Compound & Space group & Method & Plasma energy ħω_p [eV] & rms electron group velocity at E$_F$ [×10⁵ m/s] & ρ$_{0λ}$ product [×10⁻¹⁶ Ω m²] & Smallest intraband plasma frequency [eV] & ω$_p$,max [eV] & Product of resistivity and electron mean free path along the most favourable axis [×10⁻¹⁶ Ω m²] \\
\hline
BaMg$_2$Zn$_9$ & No. 166 & r2SCAN & 4.60 & 7.48 & 18.7 & 3.87 & 4.93 & 16.4 \\
La$_6$NiZn$_5$ & No. 71 & r2SCAN & 3.12 & 3.91 & 22.4 & 3.04 & 3.23 & 20.1 \\
ZrNb$_2$Ru & No. 71 & r2SCAN & 5.66 & 6.58 & 10.6 & 4.40 & 6.34 & 8.74 \\
Ca$_2$AuBi & No. 123 & r2SCAN+rVV10 & 6.02 & 9.95 & 14.0 & 2.97 & 7.06 & 10.3 \\
AsGaS2Y4 & P2/m & r2SCAN & 2.56 & 5.37 & 41.4 & 2.47 & 2.73 & 38.8 \\
YFe$_3$CoB & No. 191 & r2SCAN & 1.92 & 2.15 & 30.4 & 1.88 & 1.98 & 28.9 \\
W8Mn & I4/mmm & r2SCAN & 5.21 & 5.77 & 11.8 & 5.15 & 5.34 & 11.3 \\
LaAu$_9$Zn$_3$ & No. 12 & r2SCAN & 4.85 & 7.01 & 15.5 & 4.57 & 5.02 & 14.6 \\
ZrNb2Rh5 & Pbam & r2SCAN & 3.04 & 2.79 & 16.3 & 2.65 & 3.30 & 13.3 \\
Sr$_2$RhIrZn$_6$ & No. 166 & r2SCAN & 3.52 & 5.77 & 23.7 & 3.23 & 4.03 & 18.5 \\
La2Ni6AlSi & C2/m & r2SCAN & 2.66 & 2.62 & 20.2 & 2.41 & 2.99 & 17.1 \\
La$_8$Ag$_2$Al & No. 12 & r2SCAN & 2.49 & 2.84 & 23.9 & 2.17 & 2.65 & 21.8 \\
CaRh2Ga2 & I4/mmm & r2SCAN & 3.01 & 5.21 & 29.9 & 2.42 & 3.26 & 26.2 \\
Sr$_4$LaTi$_5$O$_{15}$ & No. 12 & r2SCAN+U & 1.89 & 3.28 & 48.2 & 1.78 & 1.96 & 45.2 \\
La$_4$BiAs$_2$Se & No. 10 & r2SCAN+rVV10 & 3.13 & 6.34 & 31.9 & 3.07 & 3.17 & 31.4 \\
La$_3$Mg$_2$Au$_3$In & No. 38 & r2SCAN & 3.15 & 3.74 & 19.8 & 2.21 & 4.24 & 11.4 \\